First-principles data

| formula | case | theory | remark | stable charge with the Fermi level at the VBM of amorphous InGa3Zn2O8 [e] | stable charge with the Fermi level at the CBM of amorphous InGa3Zn2O8 [e] |
|---|---|---|---|---|---|
| near-interface W_Ga plus H in an a-HfO<sub>2</sub>/a-InGa<sub>3</sub>Zn<sub>2</sub>O<sub>8</sub> stack | 5.8 Å into the amorphous InGa3Zn2O8 from interface 1 | TASK | one site in one model; shallow levels aren't counted; includes a wider rearrangement of the stack | 4 | 3 |
| an O vacancy with added N near the interface of amorphous Al2O3 on amorphous InGa3Zn2O8 | 1.2 Å into the amorphous Al2O3 from interface 1 | DFT (r2SCAN) | one site in one model; shallow levels aren't counted; a charge that is stable in HSE06 wasn't tried in r2SCAN | 1 | -1 |